[r2SCAN-D4//ωB97X-D3(BJ)] unimolecular gas-phase decomposition of SiF2(OSiH3) to SiF2 + SiH3O (remark: not checked against measurements): BDE at 0 K = 3.77 eV
[B2GP-PLYP-D3(BJ)//ωB97X-D3(BJ)] the gas-phase dissociation SiF2Br2 → SiF2Br + Br (remark: not checked against measurements): BDE at 0 K = 4.02 eV
[PBE0-D3(BJ)//ωB97X-D3(BJ)] reaction SF3(g) → SF2(g) + F(g) (remark: not checked against measurements): BDE at 0 K = 2.60 eV
[B2GP-PLYP-D3(BJ)//ωB97X-D3(BJ)] gas-phase dissociation Rh(hfac) → Rh + hfac, hfac: hexafluoroacetylacetonato (remark: not checked against measurements; a ground state's spin is unsure; an atom's spin-orbit lowering may be too small): BDE at 0 K = 3.88 eV
[ωB97M-V//ωB97X-D3(BJ)] the gas-phase dissociation GeFCl3 → GeFCl2 + Cl (remark: not checked against measurements): BDE at 0 K = 3.84 eV
[PBE0-D3(BJ)//ωB97X-D3(BJ)] reaction SnCl2(g) → SnCl(g) + Cl(g) (remark: not checked against measurements): BDE at 0 K = 3.92 eV
[ωB97M-V//ωB97X-D3(BJ)] unimolecular gas-phase decomposition of GaH2(OH) to GaH2 + OH (remark: not checked against measurements): BDE at 0 K = 4.56 eV
[ωB97M-V//ωB97X-D3(BJ)] the gas-phase dissociation ZrCpMe3 → ZrMe3 + Cp (remark: not checked against measurements): BDE at 0 K = 4.50 eV